| crystal | theory | total energy change from the initial state [eV] |
|---|---|---|
| Si: the Si(001) surface with 1 As, 2 B and 2 H added, structure 6f424f | PBEsol | -3.95 |